Computed values

AlCl3 adsorbed on the Al/Ni-terminated (110) surface of NiAl precovered with 1.2 iPr-amd per nm², 1.64 nm² cell, iPr-amd: N,N'-diisopropylacetamidinate by rev-vdW-DF2 => shortest Al–Ni bond length between adsorbate and surface 2.34 angstrom, shortest Al_ads–Al_surf distance 3.04 angstrom, shortest Cl–Al bond length between adsorbate and surface 2.60 angstrom, maximum Al-Cl bond length within the adsorbate 2.27 angstrom